When LiNbO3-type MgTiO3 (R3c) is calculated with PBEsol, the ΔHf is -3.1 eV atom⁻¹. In experiments on MgTiO3 (R-3), the formation enthalpy is -1571.1 kJ/mol, or -3.2567 eV/atom (298 K).